Calculated properties

* hafnium iron copper phosphide Hf4FeCuP2 (space group Pm, No. 6), +3% axial strain in the [001] direction: r2SCAN lattice constant a 5.160 Å, lattice constant b 3.522 Å, lattice constant c 7.663 Å, density 11.32 g/cm³, mean distance to the nearest neighbour 2.473 Å, shortest distance from Hf to its first shell of neighbours 2.582 Å
* manganese gold nitride Mn3AuN (space group P-4m2, No. 115), (110) in-plane biaxial strain of +1.5%: r2SCAN volume 13.4 Å³ per atom
* CdZn2BiSb (space group P-3m1), -1% biaxial strain in the (0001) plane: r2SCAN volume 24.8 Å³ per atom
* intermetallic Fe3Sn2 (space group R-3m, No. 166), (0001) in-plane biaxial strain of +3%: PBEsol volume 16.1 Å³ per atom